r2SCAN gives Mg3In (I4/mmm) an interband contribution to ε_2 at 3 eV of 4.7 and an interband contribution to ε_2 at 5 eV of 0.96.
r2SCAN predicts that SrY4S5 (C2/m) (remark: metallic, and in good metals electrons carry most of the heat) has a B/G of 1.71, a speed of longitudinal sound waves of 5.78 km/s, a shear sound velocity of 3.32 km/s, a v_m of 3.68 km/s, a θ_D of 391 K and a κ_L,min of 0.88 W/(m K).
r2SCAN predicts that YTaON2 (P1) has an average Bader volume of Y of 12.6 Å3, an average Bader volume of Ta of 9.6 Å3, an average Bader volume of O of 12.5 Å3 and an average Bader volume of N of 13.6 Å3.
r2SCAN gives Pt2AuGa4 (C2/m) a N(E_F) with SOC of 0.33 per eV per atom.
r2SCAN gives Hf4Fe3Pd (Pmmm) a shortest Hf–Fe distance of 2.66 angstrom and a shortest Hf–Pd distance of 2.78 angstrom.
r2SCAN gives Na2ErPuO6 (R-3) (remark: 4f levels left out) a hull distance of 32 meV atom⁻¹, a density of 6.78 g/cm3 and a net non-4f magnetic moment of 0.00 μB per formula unit.
r2SCAN gives ZnP (P-1) a shortest P–P bond length of 2.25 angstrom and a shortest Zn–P distance of 2.35 angstrom.
r2SCAN gives Y4PtAsSe2 (P2/m) an average imaginary part of the interband relative permittivity (800–2500 nm) of 15.
r2SCAN predicts that Na2Pb2USe6 (C2/m) has an electronic band gap at the r2SCAN level without SOC of 0.75 eV.
r2SCAN predicts that CaTaAs2 (R-3m) has a reflectivity for light of wavelength 450 nm of 32 %, a reflectivity for light of wavelength 550 nm of 30 %, a reflectivity for light of wavelength 633 nm of 42 % and a reflectivity for light of wavelength 650 nm of 44 %.
r²SCAN+rVV10 predicts that Ba2Zn2Bi2O (P63/mmc) has an average Bader volume of Ba of 27.7 Å3, an average Bader volume of Zn of 17.4 Å3, an average Bader volume of Bi of 43.3 Å3 and an average Bader volume of O of 14.6 Å3.
r2SCAN gives Ni3Rh2 (Immm) an average Bader volume of Ni of 10.6 Å3 and an average Bader volume of Rh of 14.4 Å3.
r2SCAN predicts that Mg8Zn2In (C2/m) has a hyperbolic window width of 0.00 eV and an average imaginary part of the interband relative permittivity (800–2500 nm) of 69.
r²SCAN+rVV10 predicts that PdRh3Se8 (C2/m) has a shortest Rh–Se distance of 2.47 angstrom and a shortest Pd–Se distance of 2.51 angstrom.
r2SCAN gives ScRh6SiP3 (P-6) an interband contribution to ε_2 at 0.5 eV of 60, an interband contribution to ε_2 at 0.75 eV of 31, an interband contribution to ε_2 at 1 eV of 27, an interband contribution to ε_2 at 1.25 eV of 25, an interband contribution to ε_2 at 1.5 eV of 25 and an interband contribution to ε_2 at 2 eV of 20.
r2SCAN gives La2Cu3In (Fmmm) a number of electrons in occupied 5s states per In atom of 1.2, a band center ε_5s − E_F of occupied In states of -5.69 eV, a number of electrons in occupied 5p states per In atom of 2.4 and a band center ε_5p − E_F of occupied In states of -1.73 eV.
r2SCAN predicts that CaRhAs2 (Pnma) has an enthalpy of formation of -0.89 eV per atom.
r2SCAN gives CrFe2Zn (Cmmm) a shortest Cr–Cr bond length of 2.47 angstrom, a shortest Fe–Fe bond length of 2.47 angstrom and a shortest Zn–Zn bond length of 2.47 angstrom.
r2SCAN gives Li2In2GeS6 (Cc) an average Bader volume of Li of 4.1 Å3, an average Bader volume of In of 18.1 Å3, an average Bader volume of Ge of 12.1 Å3 and an average Bader volume of S of 32.7 Å3.
r²SCAN+rVV10 predicts that K3Pm2TbS6 (C2/m) has an average Bader volume of K of 20.8 Å3, an average Bader volume of Pm of 18.5 Å3, an average Bader volume of Tb of 16.4 Å3 and an average Bader volume of S of 33.8 Å3.
r2SCAN predicts that Ac3Re2O10 (C2/m) has an atomic volume of 14.2 Å^3/atom.
r²SCAN+rVV10 predicts that CsAcSnS3 (P21/m) has a number of electrons in occupied 5p states per Cs atom of 6.0, a barycentre of the filled part of the Cs 5p band referenced to the valence band edge E_v of -8.41 eV, a number of electrons in occupied 6d states per Ac atom of 1.7, a number of electrons in occupied 5f states per Ac atom of 0.5, a barycentre of the filled part of the Ac 5f band referenced to the valence band edge E_v of -2.54 eV and a number of electrons in occupied 5s states per Sn atom of 1.6.
r2SCAN predicts that Ta2Fe3Sn (P63/mmc) has a principal EFG component V_zz at the Sn site of -4.05 ×10²¹ V/m² and a η_Q(Sn) of 0.00.
r²SCAN+rVV10 predicts that Ba6Te2Se3S (C2/m) has a shear modulus of 22.0 GPa, an E of 55.2 GPa, a lateral contraction ratio ν of 0.26, a density of 4.93 g/cm3, a bulk modulus (K) of 37.9 GPa and an A_U of 1.2.